DFT results

LDA (CP2K, unrelaxed, basis: double-ζ polarised) gives a (10-13) grain boundary in Ru with C in hole 1 and C in hole 3 a specific GB resistivity γ of 0.4813 fΩ m².
LDA (SIESTA, on a learned potential's structure, single-ζ) gives a Σ3(112) grain boundary in W with C in hole 1, in a 2-fold cell a specific GB resistivity γ of 0.9803 fΩ m².
r2SCAN (our DFT code, on a learned potential's structure) gives a Σ5(210) grain boundary in Cu with S in hole 1 and its roomy atom taken out and its tight atom taken out a specific GB resistivity γ of 1.496 fΩ m².
r2SCAN (our DFT code, on a learned potential's structure) gives the Ru (10-14) grain boundary a specific GB resistivity γ of 0.597 fΩ m².
LDA (SIESTA, unrelaxed, basis: double-ζ polarised, transmission mesh ang: 130) predicts that Cu Σ11(113) GB + V_Cu (tight site, 2× cell) has a specific GB resistivity γ of 0.2386 fΩ m².
r2SCAN (our DFT code, on a learned potential's structure) gives the clean Ir Σ3(111) GB a specific GB resistivity γ of 0.09279 fΩ m².
LDA (CP2K, unrelaxed, minimal basis) predicts that a Σ5(210) grain boundary in Cu, second form, with C in hole 1, in a 2-fold cell has a specific GB resistivity γ of 0.3223 fΩ m².
LDA (SIESTA, on a learned potential's structure, single-ζ) gives the Cu Σ5(210) grain boundary co-doped with one C atom in void 1 and one S atom in place of Cu at the roomy site a specific GB resistivity γ of 1.031 fΩ m².